Calculations on the gas-phase reaction ZrI(NMe2)3 → ZrI(NMe2)2 + NMe2 with a collision-limit estimate on ωB97M-V//PBE0-D3(BJ) (remark: not checked against measurements) yield a log10 of an upper bound on the high-pressure rate constant in s⁻¹ (200 °C) of -21.7, a log10 of an upper bound on the high-pressure rate constant in s⁻¹ (300 °C) of -14.4 and a log10 of an upper bound on the high-pressure rate constant in s⁻¹ (400 °C) of -9.3.
With a collision-limit estimate on r²SCAN-D4//PBE0-D3(BJ), we obtain for the gas-phase reaction CH3F → CH2F + H (remark: not checked against measurements) a log10 of an upper bound on the high-pressure rate constant in s⁻¹ (200 °C) of -27.1, a log10 of an upper bound on the high-pressure rate constant in s⁻¹ (300 °C) of -19.3 and a log10 of an upper bound on the high-pressure rate constant in s⁻¹ (400 °C) of -13.8.
Calculations on the gas-phase reaction InF3 → InF2 + F with a collision-limit estimate on r²SCAN-D4//PBE0-D3(BJ) (remark: not checked against measurements) yield a log10 of an upper bound on the high-pressure rate constant in s⁻¹ (200 °C) of -28.8, a log10 of an upper bound on the high-pressure rate constant in s⁻¹ (300 °C) of -20.7 and a log10 of an upper bound on the high-pressure rate constant in s⁻¹ (400 °C) of -15.1.
With a collision-limit estimate on r²SCAN-D4//PBE0-D3(BJ), we obtain for the gas-phase reaction Mo(OEt)4 → Mo(OEt)3 + OEt (remark: not checked against measurements) a log10 of an upper bound on the high-pressure rate constant in s⁻¹ (200 °C) of -14.5, a log10 of an upper bound on the high-pressure rate constant in s⁻¹ (300 °C) of -8.5 and a log10 of an upper bound on the high-pressure rate constant in s⁻¹ (400 °C) of -4.3.
Calculations on the gas-phase reaction BiH2(NEtMe) → BiH2 + NEtMe with a collision-limit estimate on ωB97M(2)//PBE0-D3(BJ) (remark: not checked against measurements) yield a log10 of an upper bound on the high-pressure rate constant in s⁻¹ (200 °C) of 0.0, a log10 of an upper bound on the high-pressure rate constant in s⁻¹ (300 °C) of 3.2 and a log10 of an upper bound on the high-pressure rate constant in s⁻¹ (400 °C) of 5.5.
With a collision-limit estimate on PBE0-D3(BJ), we obtain for the gas-phase reaction ZnMe2(PMe3) → ZnMe2 + PMe3 (remark: not checked against measurements) a log10 of an upper bound on the high-pressure rate constant in s⁻¹ (200 °C) of 13.0.
With a collision-limit estimate on ωB97M-V//PBE0-D3(BJ), we obtain for the gas-phase reaction GaMe2(OMe) → GaMe(OMe) + Me (remark: not checked against measurements) a log10 of an upper bound on the high-pressure rate constant in s⁻¹ (200 °C) of -16.4, a log10 of an upper bound on the high-pressure rate constant in s⁻¹ (300 °C) of -10.4 and a log10 of an upper bound on the high-pressure rate constant in s⁻¹ (400 °C) of -6.1.
With a collision-limit estimate on PBE0-D3(BJ), we obtain for the gas-phase reaction Hf(OMe)3(OtBu) → Hf(OMe)2(OtBu) + OMe (remark: not checked against measurements) a log10 of an upper bound on the high-pressure rate constant in s⁻¹ (200 °C) of -30.9, a log10 of an upper bound on the high-pressure rate constant in s⁻¹ (300 °C) of -21.9 and a log10 of an upper bound on the high-pressure rate constant in s⁻¹ (400 °C) of -15.6.